First-principles data

When the In$_{0.4375}$Ga$_{0.5625}$As$_{0.6875}$P$_{0.3125}$–Al$_{0.5625}$In$_{0.4375}$P heterointerface (substrate: GaAs$_{0.9375}$P$_{0.0625}$(001)) is calculated with HSE06 with spin–orbit coupling, the hole barrier from In0.4375Ga0.5625As0.6875P0.3125 into Al0.5625In0.4375P is 0.803 eV and the theoretical band gap E$_{g}$ of In$_{0.4375}$Ga$_{0.5625}$As$_{0.6875}$P$_{0.3125}$ is 1.14 eV.